{"formula": "Ba2Lu2O5", "sg": "P4/mmm, tetragonal", "case": "biaxially strained by -3% in the (001) plane", "xc": "r²SCAN+D4", "one-third of the trace of the high-frequency dielectric tensor": 4.062, "directionally averaged long-wavelength refractive index": 2.015, "extraordinary minus ordinary refractive index": 0.025}
{"formula": "Zn2AlBiO6", "sg": "R3", "xc": "r2SCAN", "remark": "doubtful", "one-third of the trace of the high-frequency dielectric tensor": 5.066, "directionally averaged long-wavelength refractive index": 2.251}
{"formula": "Sr2ScSbO6", "sg": "Fm-3m", "xc": "r2SCAN", "one-third of the trace of the high-frequency dielectric tensor": 3.868, "directionally averaged long-wavelength refractive index": 1.967, "extraordinary minus ordinary refractive index": 0.000}
{"formula": "Fr2Ga2As2O", "sg": "C2/m, monoclinic", "xc": "PBEsol", "remark": "doubtful", "one-third of the trace of the high-frequency dielectric tensor": 7.843, "directionally averaged long-wavelength refractive index": 2.800}
{"formula": "Mg2HfGe3O10", "sg": "Cm, monoclinic", "xc": "r2SCAN", "one-third of the trace of the high-frequency dielectric tensor": 3.571, "directionally averaged long-wavelength refractive index": 1.890}
{"formula": "ordered Mg0.75Zn0.25S", "sg": "P-43m, cubic", "xc": "HLE16", "one-third of the trace of the high-frequency dielectric tensor": 3.496, "directionally averaged long-wavelength refractive index": 1.870, "extraordinary minus ordinary refractive index": 0.000}
{"formula": "In2O3", "sg": "C2/m, monoclinic", "xc": "PBEsol", "remark": "doubtful", "one-third of the trace of the high-frequency dielectric tensor": 5.713, "directionally averaged long-wavelength refractive index": 2.390, "measured": "In2O3 (Ia-3): electronic permittivity = 3.95, refractive index = 1.95 (at 1250 nm)"}
{"formula": "ordered Ba0.25Sr0.75O2", "sg": "Imm2, orthorhombic", "xc": "r2SCAN", "one-third of the trace of the high-frequency dielectric tensor": 2.717, "directionally averaged long-wavelength refractive index": 1.648}